[HSE06] trigonal ZnMg2O3 in P-3m1, trigonal, Al(Mg): transition level above valence band (+1/0) = 4.94 eV, transition level below conduction band (+1/0) = 0.03 eV
[r2SCAN] InHf2C MAX phase, (10-10) face, In (out of Hf2In) termination above 2 Hf (out of Hf2In) and 2 C: outer atoms move out from slab middle (In) = -0.11 Å
[PBE0] cubic CaF2 in Fm-3m, cubic, nearest-neighbor La(Ca)–La(Ca) pair: binding energy (positive if they attract) (La_Ca(+1) + La_Ca(+1) → La_Ca–La_Ca(+2)) = -0.56 eV, binding energy (positive if they attract) (La_Ca(0) + La_Ca(+1) → La_Ca–La_Ca(+1)) = 0.40 eV, binding energy (positive if they attract) (La_Ca(0) + La_Ca(0) → La_Ca–La_Ca(0)) = 1.02 eV
[DD-RSH-CAM] cubic Cs2GeCl6 in Fm-3m, cubic, V(Cl): transition level above valence band (+1/0) = 4.22 eV, transition level below conduction band (+1/0) = 1.28 eV, transition level above valence band (0/-1) = 4.52 eV, transition level below conduction band (0/-1) = 0.97 eV
[r2SCAN+rVV10 with HSE06 band edges] rhombohedral P2TeS6 in R3, rhombohedral, F(S), Wyckoff site 9b, x = 0, y = 0.68, z = 0.14, growth conditions minimizing the defect formation energy: formation energy with Fermi level at valence band top (charge +1) = -0.01 eV, formation energy with Fermi level at valence band top (charge 0) = 0.94 eV, formation energy with Fermi level at valence band top (charge -1) = 2.29 eV
[r2SCAN with HSE06 band edges] KBi2CuS4 in Cmc21, K vacancy (remark: further charges may be stable): unpaired electrons (charge 0) = 1, unpaired electrons (charge -1) = 0.00
[r2SCAN with HSE06 band edges] tetragonal Ag2LiPS4 in I-42m, tetragonal, Cd(Ag), Δμ at the growth limit of lowest defect ΔH_f: formation energy with Fermi level at valence band top (charge +1) = -0.40 eV, formation energy with Fermi level at valence band top (charge -1) = 3.60 eV
[r2SCAN] Sc0.233Sr0.767Ge in Cmcm, random alloy: volume = 26.6 Å³ per atom
[r2SCAN+rVV10 with HSE06 band edges] monoclinic AlGaTe3 in Cc, monoclinic, Te(Al), Δμ at the growth limit of lowest defect ΔH_f (remark: further charges may be stable): formation energy with Fermi level at valence band top (charge +2) = 1.51 eV, formation energy with Fermi level at valence band top (charge +1) = 1.09 eV, formation energy with Fermi level at valence band top (charge 0) = 1.41 eV, formation energy with Fermi level at valence band top (charge -1) = 2.05 eV, formation energy with Fermi level at valence band top (charge -2) = 3.41 eV, formation energy with Fermi level at valence band top (charge -3) = 4.76 eV
[r2SCAN] orthorhombic Ga2NiTm in Cmcm, orthorhombic, (010) face, Tm termination above 2 Ga: surface energy = 1.40 J/m²
[r2SCAN+rVV10] trigonal SnCa2I6 in P-31m, trigonal: exfoliation energy = 10.8 meV/Å², exfoliation energy = 63 meV/atom, layer ionisation energy = 6.27 eV
[r2SCAN] monoclinic Ir2Ca2Ge in C2/c, monoclinic, (11-1) face, Ca termination above Ge: work function = 3.01 eV
[r2SCAN] triclinic CrCa2N3 in P-1, triclinic: nearest neighbours (Cr–N) = 1.69 Å, nearest neighbours (Ca–N) = 2.42 Å
[HSE06] monoclinic ZrO2 in P2_1/c, monoclinic, nearest-neighbor Mg(Zr)–Ge(Zr) pair (remark: the host may rearrange around Ge_Zr–Mg_Zr(0)): binding energy (positive if they attract) (between neutral defects) = 0.71 eV
[r2SCAN] tetragonal ZnRh5Sc2B2 in P4/mbm, tetragonal, dilute O(B): heat of solution at saturation = 4.48 eV, change of volume = 4.1 Å³ per solute atom
[r2SCAN+rVV10 with HSE06 band edges] cubic ordered AlSb0.25As0.75 in P-43m, cubic, As(Al): transition level above valence band (+2/+1) = 0.37 eV, transition level below conduction band (+2/+1) = 0.99 eV, transition level above valence band (+1/0) = 0.81 eV, transition level below conduction band (+1/0) = 0.55 eV
[HSE06] cubic C in Fd-3m, cubic, Al–vacancy pair moving on the C sublattice, diamond-cubic, -2 charge state, unpaired electrons: 1 (remark: The r2SCAN search in the smaller supercell gave a path whose top lies 0.2 eV above this path's highest saddle in that same cell): migration barrier (in all three dimensions) = 7.31 eV, top of the highest hop in which the guest moves = 7.31 eV
[r2SCAN+U+rVV10] CsNiBr3 in P63/mmc, (10-10) surface, ending in Cs over Br: tensile surface stress averaged over directions = 0.0 N/m
[r2SCAN with HSE06 band edges] orthorhombic SnBa2 in Pnma, orthorhombic: p type limit above valence band = -0.35 eV
[r2SCAN+rVV10] SexFe1−xO2 (x = 0.938) in P4_2/mbc, tetragonal, configurationally random alloy (remark: The cell didn't keep the structure that is given, since its atoms moved up to 1.2 Å from their sites and it was strained by 5%, so its values are those of a distorted form): mixing energy = 31.1 meV/atom, interaction parameter = 1.591 eV per shared site, net spin moment = 0.08 μB/atom, density = 4.21 g/cm³, volume above Vegard's law = 1.6 %
[r2SCAN with HSE06 band edges] triclinic Mo10Ag6O33 in P-1, triclinic, C(O), chemical potentials from equilibrium with the compound's decomposition products, position 2i, (x, y, z) = (0.19, 0.18, 0.52): formation energy with Fermi level at valence band top (charge +2) = 3.98 eV, formation energy with Fermi level at valence band top (charge +1) = 5.61 eV, formation energy with Fermi level at valence band top (charge -1) = 10.10 eV, formation energy with Fermi level at valence band top (charge -2) = 11.95 eV
[HSE06] rhombohedral In4HgP4S in R3m, rhombohedral, (01-120) face, In4P4S termination above Hg, from the bulk band edges: ionization energy = 5.80 eV
[HSE06] tetragonal ThNI in P4/nmm, tetragonal, V(N) (remark: further charges may be stable): transition level above valence band (+3/+2) = 1.12 eV, transition level below conduction band (+3/+2) = 2.59 eV, transition level above valence band (+2/+1) = 1.99 eV, transition level below conduction band (+2/+1) = 1.72 eV
[r2SCAN+rVV10] PbSnS3 in Pnma, Pb and Sn on each other's sites, charge: 0: energy to exchange two nearby atoms = 1.67 eV